Simulation summary

| Formula | System | Functional | Remark | Electron work function [eV] |
|---|---|---|---|---|
| V₂FeO₆ | nanosheet | BLYP | - | 6.37 |
| copper monotelluride | nanosheet | PBEsol | - | 4.40 |
| WReS₄ | nanosheet, +2% uniaxial strain along the shortest lattice vector | PBEsol | - | 4.26 |
| NiFePBr | sheet | PBEsol | doubtful | 4.78 |
| HfSnS₂Te₂ | nanosheet, uniaxial ΔL/L_0 = -1.5% along the in-plane direction orthogonal to a shortest lattice vector | PBE | doubtful | 5.22 |
| molybdenum ditelluride | nanosheet | revPBE | - | 4.38 |
| TaMoSeTe3 | sheet, +0.5% uniaxial strain in its plane, at right angles to a shortest lattice vector | PBEsol | doubtful | 4.88 |
| Fe₂AsCl | nanosheet | PBEsol | doubtful | 5.27 |
| NbWS₄ | nanosheet | PBEsol | - | 5.95 |
| AuGaSSe | nanosheet | PBE+D4 | doubtful | 5.42 |
| TiSSe | sheet | HSE03 | doubtful: this k-mesh is coarse for a metal | 5.29 |
| TaWS3Se | sheet | r2SCAN+rVV10 | doubtful | 5.78 |
| zirconium ditelluride | nanosheet | WC | - | 4.88 |
| Zr2WHfSe8 | sheet | HSE06 | doubtful: this k-mesh is coarse for a metal | 5.22 |
| VSnSe₄ | nanosheet | PW91 | - | 5.68 |
| VTaAs2Br2 | sheet, +0.5% biaxial strain in its plane | PBEsol | doubtful | 3.96 |
| SnTiSe₄ | nanosheet, in the SnGeSe₄ lattice | PBEsol | - | 5.71 |
| PtSTe | sheet | PBEsol | doubtful | 4.08 |
| vanadium ditelluride | nanosheet, in the MoTe₂ lattice | PBEsol | - | 5.03 |
| PdTiMoSe6 | sheet, -2.4% biaxial strain in its plane | PBE | doubtful | 5.04 |
| ZrSnSe4 | sheet | PBE | - | 5.77 |
| iron(II) bromide | nanosheet | PBE | - | 5.13 |
| MoSeTe | nanosheet | RPBE | - | 4.59 |
| CuZn₂I₆ | nanosheet | PBE | - | 5.56 |
| TaNbTe2Se2 | sheet | r2SCAN | - | 5.32 |
| CrAsSe4 | sheet, -3% biaxial strain in its plane | LDA | - | 5.40 |
| CoPd₅Br₂ | nanosheet | PBEsol | - | 4.99 |
| NbMoO₄ | nanosheet, biaxial in-plane strain ε = +3.6% | PBE | - | 7.67 |
| TiSn₂Se₆ | nanosheet, -3% uniaxial strain along the shortest lattice vector | PBEsol | - | 5.73 |
| Zr₂TaNbS₄Se₄ | nanosheet | rev-vdW-DF2 | doubtful | 5.50 |
| PdTaVS6 | sheet | HSE06 | doubtful: this k-mesh is coarse for a metal | 5.77 |
| NbMoSe3Te | sheet | PBEsol | doubtful | 5.50 |